First-principles data

| Formula | Case | Method | Remark | Result |
|---|---|---|---|---|
| otherwise clean InN(10-10) | reaction GaCl2* + H* → GaCl* + HCl(g) (elimination from an adsorbed fragment; the group's Cl leaves with the other site's H) at two bonded surface atoms (In-H and N-GaCl2), 1.61 nm² cell | r²SCAN+rVV10 | the saddle covers only part of the step; the surface rearranged as it relaxed | Cl-H distance at the transition state (a bond that the reaction forms) 4.03 Å; Ga-Cl distance at the transition state (a bond that the reaction breaks) 2.30 Å; In-H distance at the transition state (a bond that the reaction breaks) 1.89 Å; lower bound on the transition state's imaginary frequency 106 cm-1 |
| gas-phase dissociation LaCl2(OiPr) → LaCl(OiPr) + Cl | - | CCSD(T)//ωB97X-D3(BJ) | not checked against measurements | bond dissociation energy at 0 K 5.24 eV |
| α-Al₂O₃(0001) bearing 15.3 bridging OH per nm² (hydroxylated) | reaction O-H* + O-In(OH)2* → (O)2In(OH)* + H2O (condensation; following O-H* + InMe3 → O-InMe2* + CH4 and then O-InMe2* + H2O → O-InMe(OH)* + CH4 and then O-InMe(OH)* + H2O → O-In(OH)2* + CH4; the grafted In is bonded to one O and two OH of the surface), simulation cell of area 1.37 nm² | transition-state theory on r²SCAN+rVV10 | not checked against measurements; the products lie above the transition state | log10 of the rate constant of crossing the barrier in s⁻¹ (100 °C) 3.9; log10 of the rate constant of crossing the barrier in s⁻¹ (200 °C) 5.7; log10 of the rate constant of crossing the barrier in s⁻¹ (300 °C) 7.0; log10 of the rate constant of crossing the barrier in s⁻¹ (400 °C) 7.8 |
| NO adsorbed on the Al-terminated NiAl(100) surface | - | r²SCAN+rVV10//rev-vdW-DF2 | the same calculation in rev-vdW-DF2 missed its lab check | adsorption energy (negative if bound) -4.09 eV; formation energy (against NH3(g), H2O(g) and H2(g)) 0.37 eV |